DFT results

Q: What does AM05 give for a neutral Pb vacancy in PbSn2Te3 in Immm (30-atom cell)?
A: The calculated widest gap near the Fermi level is 0.317 eV and the calculated gap between filled and empty levels is 0.000 eV.

Q: What does DFT (PBEsol) give for RbTl2F7(100) surface in Cmmm, orthorhombic (3.4 Å film)?
A: The calculated band gap is 2.00 eV.